DFT results

Formula	Space group	Case	Method	Remark	Result
CaSrO4	C2, monoclinic	-1.5% biaxial strain in the (001) plane	HSE	-	calculated band gap 5.10 eV
AlAu5In	P4/mmm, tetragonal	-	HSE	doubtful: it includes the strain energy of another functional's geometry	energy of formation -0.22 eV per atom
LiAgSO4	I-4	-	MACE-MPA-0 (machine-learned potential)	-	shear modulus (Hill average) 10.43 GPa; Young's modulus (Hill average) 28.80 GPa; elastic constant C11 55.51 GPa; elastic constant C12 31.42 GPa; elastic constant C13 34.78 GPa; elastic constant C33 48.74 GPa
Pb3SnSe2Te2	Fmm2, orthorhombic	-	r²SCAN	-	calculated band gap 0.28 eV